Calculated properties

Calculations on a Ga atom (with a share of the trapped electrons; neighbours O at 1.89, 1.93 and 1.98 Å; nearest metal Zn at 2.56 Å; 1.68 Å from the defect) at an O vacancy (charge 0; the missing O was bonded to 1 In, 1 Ga and 2 Zn; nearest metals Zn at 1.7 Å, Zn at 1.7 Å, Ga at 1.7 Å, In at 2.4 Å and In at 3.4 Å) in InGaZnO4 (amorphous, quench rate = 270 K/ps) with HSE06 ΔSCF on r2SCAN geometries (remark: not checked against measurements; a learned potential made the glass; includes a lasting rearrangement of the glass) yield a Ga 2p binding energy relative to the average for gallium in the defect-free film of -0.65 eV.
With LAK ΔSCF on r2SCAN geometries, we obtain for a Ga atom (neighbours O at 1.85, 1.91, 1.93 and 2.06 Å; H at 1.63 Å; nearest metal Ga at 2.92 Å; 1.63 Å from the defect) at an O vacancy holding two H (charge +2; as one H on metal and a hydroxyl; the missing O was bonded to 3 Ga; nearest metals Ga at 1.8 Å, Ga at 1.9 Å, Ga at 2.2 Å, Ga at 2.8 Å and Ga at 2.9 Å) in amorphous Ga2O3 (remark: not checked against measurements; a learned potential made the glass; without the cell's charged background, about 0.2 eV higher per unit of positive charge) a Ga 2p binding energy relative to the average for gallium in the defect-free film of 0.29 eV.
Calculations on a Ga atom (with a share of the trapped electrons; neighbours O at 1.91, 1.91 and 2.02 Å; nearest metal In at 2.86 Å; 1.4 Å from the defect) at an O vacancy (charge 0; the missing O was bonded to 1 In, 1 Ga and 1 Zn; nearest metals Ga at 1.4 Å, In at 1.8 Å, Zn at 2.4 Å, Zn at 3.2 Å and Zn at 3.3 Å) in amorphous 1:1:2 indium-gallium-zinc oxide with r2SCAN ΔSCF (remark: not checked against measurements; a learned potential made the glass) yield a Ga 2p binding energy relative to the average for gallium in the defect-free film of -0.46 eV.